(10-10) surface of β-Si<sub>3</sub>N<sub>4</sub> with NH<sub>2</sub> and NH coverages of 4.5 and 4.5 nm⁻², Br atom (no bond to the surface; accepting 3 H bonds from N) of reacted HBr (split into Br (with no bond to the surface) and H (on N)), adsorbate coverage of 0.76 per nm²; r2SCAN+rVV10 (remark: other products may be lower); length of the shortest hydrogen bond accepted from N (H to acceptor): 2.27 Å; vertical offset Δz from the highest non-H atom of the pre-adsorption surface: 0.8 Å